pristine GaAs(001) c(4×4)β, reaction H2O(g) → OH* + H* (dissociative adsorption) at the two atoms of one dimer (bare As and bare As), at the center dimer of a dimer block, 1.28 nm² supercell by r²SCAN+rVV10 => transition-state interatomic distance of the O–As bond made in the reaction 2.19 angstrom, transition-state interatomic distance of the H–As bond made in the reaction 1.59 angstrom, transition-state interatomic distance of the O–H bond broken in the reaction 1.63 angstrom, lower-bound estimate of the transition structure's imaginary frequency 944 cm^-1